Computed values

RPBE gives Ni_Sc at the Σ3 (112)[1-10] STGB in L1₂ Al₃Sc (solute coverage 0.61 atoms/nm²) (remark: not checked against measurements) a most-stable-site segregation energy, bulk Al₃Sc same-site reference, negative when bound of -0.91 eV.